Within r²SCAN, Fe7Zn (space group Fm-3m, #225) is found to have a plasma frequency of 5.10 eV, an rms electron group velocity at E_F of 4.78 ×10⁵ m/s, an interconnect figure of merit ρλ of 12.3 ×10⁻¹⁶ Ω m² and a transport spin polarisation of 59 %.